Calculated properties

At the LAK on r2SCAN geometries level, an O atom (bonded to 1 In and 3 Zn; 2.92 Å from the defect) at an O vacancy holding one H (charge -1; as H on metal; the missing O was bonded to 1 In and 3 Zn; nearest metals Zn at 2.2 Å, Zn at 2.2 Å, Zn at 2.2 Å, In at 2.3 Å and Zn at 2.7 Å) in amorphous In-Zn mixed oxide with a molar In-to-Zn ratio of 1:1 (remark: such values missed their lab check; a learned potential made the glass; it may ionize in a larger cell; metals trap two of the electrons, and in HSE06 such forms are almost never as stable as charge +1) shows a ¹⁷O quadrupole coupling C_Q (eQV_zz/h) of -1.57 MHz.

According to HSE06 on r2SCAN geometries, an O atom (bonded to 3 Ga; 2.46 Å from the defect) at interstitial H (charge -1; as a hydroxyl; nearest metals Ga at 2.4 Å, Ga at 2.6 Å, Ga at 2.7 Å, Ga at 2.7 Å and Ga at 2.8 Å) in amorphous In-Ga mixed oxide with a molar In-to-Ga ratio of 1:5 (remark: such values missed their lab check; a learned potential made the glass; metals trap two of the electrons, and in HSE06 such forms are almost never as stable as charge +1) has a ¹⁷O quadrupole coupling C_Q (eQV_zz/h) of 5.12 MHz.

At the LAK on r2SCAN geometries level, an O atom (bonded to 1 In and 3 Ga; to 1 In and 2 Ga without the defect; 3.41 Å from the defect) at interstitial H (charge -1; as a hydroxyl; nearest metals Ga at 2.3 Å, Ga at 2.5 Å, In at 2.6 Å, Ga at 2.6 Å and In at 2.9 Å) in amorphous In-Ga mixed oxide with a molar In-to-Ga ratio of 1:1 (remark: such values missed their lab check; a learned potential made the glass; metals trap two of the electrons, and in HSE06 such forms are almost never as stable as charge +1; includes a lasting rearrangement of the glass) shows a ¹⁷O quadrupole coupling C_Q (eQV_zz/h) of -2.71 MHz.

According to LAK on r2SCAN geometries, an O atom (neighbours Ga at 1.85 Å (which has 4 O), Ga at 1.87 Å (4 O), In at 2.21 Å (5 O); 3.74 Å from the defect) at an O vacancy holding one H (charge +1; as H on metal; the missing O was bonded to 1 In and 2 Ga; nearest metals Ga at 1.8 Å, Ga at 1.9 Å, In at 2.1 Å, Ga at 3.0 Å and Ga at 3.3 Å) in amorphous In-Ga mixed oxide with a molar In-to-Ga ratio of 1:2 (remark: such values missed their lab check; a learned potential made the glass) has a ¹⁷O quadrupole coupling C_Q (eQV_zz/h) of 4.55 MHz and an asymmetry η<sub>Q</sub> of the quadrupole coupling tensor of 0.53.

At the HSE06 on r2SCAN geometries level, an O atom (bonded to 3 In; 3.16 Å from the defect) at an O vacancy (charge +2; the missing O was bonded to 4 In; nearest metals In at 2.2 Å, In at 2.4 Å, In at 2.5 Å, In at 2.7 Å and In at 3.6 Å) in a-InGaZnO (In:Ga:Zn = 4:1:1) (remark: such values missed their lab check; a learned potential made the glass) shows a ¹⁷O quadrupole coupling C_Q (eQV_zz/h) of 6.07 MHz.

According to LAK on r2SCAN geometries, an O atom (bonded to 1 In, 1 Ga and 1 Zn; 2.65 Å from the defect) at interstitial H (charge -1; as H on metal; nearest metals In at 1.8 Å, Ga at 2.5 Å, Zn at 2.7 Å, In at 3.0 Å and Ga at 3.1 Å) in a-InGaZnO (In:Ga:Zn = 3:2:1) (remark: such values missed their lab check; a learned potential made the glass; usually not the lowest form at this charge) has a ¹⁷O quadrupole coupling C_Q (eQV_zz/h) of 4.95 MHz.

At the r²SCAN level, an O atom (bonded to 1 In and 3 Zn; 3.56 Å from the defect) at an O vacancy holding one H (charge +1; as H on metal; the missing O was bonded to 2 In and 2 Zn; nearest metals Zn at 2.0 Å, Zn at 2.0 Å, In at 2.2 Å, In at 2.9 Å and Zn at 3.2 Å) in amorphous In-Zn oxide (In:Zn = 1:5) (remark: such values missed their lab check; a learned potential made the glass) shows a ¹⁷O quadrupole coupling C_Q (eQV_zz/h) of 1.54 MHz and an asymmetry η<sub>Q</sub> of the quadrupole coupling tensor of 0.47.

According to LAK on r2SCAN geometries, an O atom (bonded to 2 Ga and 1 Zn; 3.31 Å from the defect) at an O vacancy with one H 2.5 Å away (charge -1; as H on metal; the missing O was bonded to 1 Ga and 3 Zn; the metals nearest to the vacant site are Ga at 1.6 Å, Zn at 1.6 Å, Zn at 1.7 Å, Zn at 2.5 Å and Ga at 3.2 Å) in amorphous Ga-Zn mixed oxide with a molar Ga-to-Zn ratio of 1:5 (remark: such values missed their lab check; a learned potential made the glass; metals trap two of the electrons, and in HSE06 such forms are almost never as stable as charge +1) has a ¹⁷O quadrupole coupling C_Q (eQV_zz/h) of 4.83 MHz.